According to r2SCAN+rVV10//rev-vdW-DF2, solid Cd(C6H16N2)(hfac)2 (C6H16N2 has SMILES CCN(CC)CCN) (molecular crystal, space group Pbca, 8 formula units per primitive cell, an ordered model of a disordered crystal) (remark: the same calculation in rev-vdW-DF2 missed its lab check on differences between like compounds) has an electronic sublimation energy (no vibrational corrections) of 183.2 kJ/mol and an enthalpy of sublimation at 298 K, estimated as the static sublimation energy minus 2RT of 178.2 kJ/mol.